Computed values

Compound, Symmetry, System, Theory, Remark, Result, experimental value
Se3 V2(1 0 0) surface, "P-1, triclinic", 12.3 Å thick film, r2SCAN meta-GGA, not the ground state, work function 4.86 eV, -
Ti2Ta2CoRu3Al8, Fmm2, -, PET-OMat-S (machine-learned potential), -, bulk modulus 121 GPa, -
Ta4FeP, P4/mcc, "Nb substituting for Ta, 1 in 16", HSE06 hybrid DFT, -, substitution energy 0.03 eV, -
Sn1 Te3, "P4/mmm, tetragonal", -, MS-PBEl, -, theoretical band gap 0.00 eV, -
ThCr2Si2-type SrRh2As2(1 0 1) surface, -, 15.2 Å thick film, HSE06 hybrid DFT, doubtful: it includes the strain energy of another functional's geometry, surface energy 0.77 J/m², -
Fe3 Sn1(1 1 1) surface, "Pm-3m, cubic", 4.3 Å thick film, PET-OMat-S (machine-learned potential), -, surface energy 1.20 J/m², -
Au1 Mg1 O6 Se2, "P-1, triclinic", "neutral vacancy on the O sublattice (V_O) (2-fold site), 30-atom supercell, elemental reference states", r2SCAN meta-GGA, -, defect formation energy 1.58 eV, -
Ni1 P3 Sr2 Zn2, "P63/mmc, hexagonal", "Ba substitutional on Sr (Ba_Sr), 1 of 12 replaced", r²SCAN+rVV10, doubtful, spin polarisation near the Fermi level -22.37 %; net spin moment of the cell 1.807 μB, -
ZrPtGe, Pnma, "(001) surface, 7.7 Å film", HSE06 hybrid DFT, -, density of states within about 0.2 eV of the Fermi level 0.415 states/eV per atom, -
Ga6 La1 Sc1, "P4/mmm, tetragonal", "Ge substitutional on Ga (Ge_Ga) (next to 8 Ga, 2 La and 2 Sc), 1 of 24 replaced", BEEF-vdW, doubtful: it includes the strain energy of another functional's geometry, substitution energy 0.13 eV, -
C1 Si1 Zr2, "Pmn21, orthorhombic", -, DFT (PBEsol), -, energy of formation -0.57 eV per atom, -
Mn8 Mo1 V6 W1, "Fmmm, orthorhombic", -, PET-OMat-S (machine-learned potential), -, transverse speed of sound in a polycrystal 3.628 km/s; elastic Debye temperature 521.9 K, -
Mg1 Sb1 Zr1, -, "thin (001)-oriented layer, ≈7-Å-thick layer, indices in the ordered crystal's lattice basis", WC, -, density of states within about 0.2 eV of the Fermi level 0.544 states/eV per atom, -
As2 Co1 Zr6, "P31m, trigonal", -, r2SCAN meta-GGA, -, density of states within about 0.4 eV of the Fermi level 0.803 states/eV per atom, -
S5 Se1 Sn3, "P31m, trigonal", "two-dimensional crystal, 2 layers thick", r²SCAN+D3(BJ)-ATM+SOC, doubtful, electron affinity 5.04 eV, -
SrMg2H6, P-31m, "Au substituting for Mg, 1 in 6", r2SCAN meta-GGA, -, substitution energy 2.43 eV, -
Ca1 I2, "R-3m, rhombohedral", "S substitutional on I (S_I), 1 of 24 replaced", BEEF-vdW, -, theoretical widest gap near the Fermi level 3.193 eV; theoretical gap between filled and empty levels 0.355 eV, undoped Ca1 I2 (P-3m1): band gap 6.0 eV
MgGa5AlN2P5, P1, middle pair, PET-OMat-S (machine-learned potential), -, interaction energy of the pair (negative for attraction) -0.810 eV, -
Ba1 Hf1 S3, "R-3c, rhombohedral", "Sr substitutional on Ba (Sr_Ba), 1 of 6 replaced", r2SCAN meta-GGA, -, theoretical widest gap near the Fermi level 1.529 eV; theoretical gap between filled and empty levels 1.529 eV, -
C1 Li1 N1(0 1 0) surface, "Pnma, orthorhombic", 9.1 Å thick film, r2SCAN meta-GGA, -, surface energy 0.17 J/m², -
Pt7Au2, P-31m, "(0001) surface, 20.6 Å film", r2SCAN meta-GGA, -, mean distance to the nearest neighbour 2.784 Å; distance between the film's outermost nuclei 18.55 Å; shortest distance between two atoms 2.740 Å, -
Cu1 Pd1 Ti4, "P2/m, monoclinic", -, r2SCAN meta-GGA, -, lattice constant a 4.143 Å; lattice constant b 4.150 Å; lattice constant c 5.857 Å; density 6.371 g/cm³; mean distance to the nearest neighbour 2.738 Å; mean distance from Cu to its 12 nearest neighbours 2.805 Å, -
Al3 Hf1 Ni1 Rh2 Zr2, "Cm, monoclinic", "neutral Hf-on-Rh antisite (Hf_Rh), cell size N_atoms = 27", r2SCAN meta-GGA, -, mean outward shift of the defect site's first shell of neighbours 0.077 Å; largest shift of a host atom 0.222 Å, -
Cs2AgCuO4, Amm2, "neutral Cs vacancy (6-fold site), 32-atom cell", r2SCAN meta-GGA, -, net spin moment of the cell 1 μB; largest spin moment on one atom 0.082 μB, -
Al1 Pt5, "P-62m, hexagonal", -, MEAM (force field), without LO-TO splitting, top optical phonon 309 cm⁻¹, -
Co3 Ni8, "C2/m, monoclinic", -, HSEsol, -, theoretical band gap 0.00 eV, -
Al1 In1 Pd6, "Fm-3m, cubic", -, HSE06 hybrid DFT, -, theoretical band gap 0.00 eV, -
N5 Nb1 Ta2 V2, "P3m1, trigonal", -, r2SCAN meta-GGA, -, lattice constant a 2.874 Å; lattice constant c 13.91 Å, -
Am1 Cl3(0001) surface, "P63/m, hexagonal", 8.2 Å thick film, MVS, -, theoretical band gap 1.54 eV, -
YIrSi3, I4mm, "Ge substituting for Si (5-fold site), 1 in 15", HSE06 hybrid DFT, -, density of states within about 0.4 eV of the Fermi level 0.226 states/eV per atom, -
Bi3 La7 N2, "I4/mmm, tetragonal", "neutral vacancy on the Bi sublattice (V_Bi) (12-fold site), 24-atom supercell, elemental reference states", HSE06 hybrid DFT, doubtful: it includes the strain energy of another functional's geometry, defect formation energy 4.26 eV, -
In4 N2 P1 Sb1, "Amm2, orthorhombic", -, r²SCAN+SOC, -, density of states within about 0.4 eV of the Fermi level 0.160 states/eV per atom, -